Simulation summary

Crystal, Case, Functional, Remark, Result
atomic N on the stepped Mo(321) surface, "1.8 N atoms per nm², energetically preferred site", RPBE on rescaled rev-vdW-DF2 geometries, the same calculation in rev-vdW-DF2 missed its lab check on pure metals, "adsorption energy (N taken from gaseous NH3 minus 3/2 H2, negative if exothermic) -0.32 eV"
Cu on the Si site at the (110) twin boundary in MnP-type NiSi, with 1.47 solute atoms per square nanometre, r2SCAN, -, "shortest Cu-Si distance 2.37 Å; shortest Cu-Ni distance 2.44 Å; Bader charge of the Cu solute 0.00 e; expansion normal to the boundary, relative to the clean one -0.05 Å"